Task: estimate the PBEsol result for a Zn-on-Ni substitution (Zn_Ni) in RuCoNi (I4mm) (1/9 substitution).
Answer: lattice parameter a 2.557 Å, unit-cell edge length c 10.52 Å, ⟨d⟩ from the doped site to its 12 NNs 2.566 Å and volumetric strain based on volume per atom 0.812 %

Task: estimate the HSE06 result for FeAl3 (iron trialuminide) (P42/mnm).
Answer: lattice parameter a 6.204 Å and unit-cell edge length c 6.265 Å